tetragonal Al1 Ge2 Ru3 [P4/mmm], 99Ru Mössbauer spectrum
functional: DFT-r2SCAN
mean isomer shift against Ru metal: -0.57 mm/s

tetragonal B2 Ru5 Si1 Ta2 [P4/mbm], 99Ru Mössbauer spectrum
functional: DFT-r2SCAN
mean isomer shift against Ru metal: -0.21 mm/s

orthorhombic Al2 Mn1 Ru3 [Cmmm], 99Ru Mössbauer spectrum
functional: DFT-r2SCAN
mean isomer shift against Ru metal: -0.29 mm/s

orthorhombic Ga5 Ru6 Zr1 [Cmmm], 99Ru Mössbauer spectrum
functional: DFT-r2SCAN
mean isomer shift against Ru metal: -0.53 mm/s

rhombohedral Ru3 Sc4 Sn1 [R-3m], 99Ru Mössbauer spectrum
functional: DFT-r2SCAN
mean isomer shift against Ru metal: -0.14 mm/s

orthorhombic Ge1 Ru4 V3 [Pmmm], 99Ru Mössbauer spectrum
functional: DFT-r2SCAN
mean isomer shift against Ru metal: -0.15 mm/s

orthorhombic Ir5 Ru3 [Pmm2], 99Ru Mössbauer spectrum
functional: DFT-r2SCAN
mean isomer shift against Ru metal: -0.08 mm/s

orthorhombic Ni1 Pt1 Ru2 [Pmma], 99Ru Mössbauer spectrum
functional: DFT-r2SCAN
mean isomer shift against Ru metal: 0.00 mm/s

orthorhombic Ru3 W1 [Imm2], 99Ru Mössbauer spectrum
functional: DFT-r2SCAN
mean isomer shift against Ru metal: 0.02 mm/s

Ta5Ru6Ge [Immm], 99Ru Mössbauer spectrum
functional: DFT-r2SCAN
mean isomer shift against Ru metal: -0.12 mm/s

orthorhombic Ga1 Hf3 Ru4 [Pmmm], 99Ru Mössbauer spectrum
functional: DFT-r2SCAN
mean isomer shift against Ru metal: -0.24 mm/s

monoclinic Ir1 Ru3 V1 [P2_1/m], 99Ru Mössbauer spectrum
functional: DFT-r2SCAN
mean isomer shift against Ru metal: 0.00 mm/s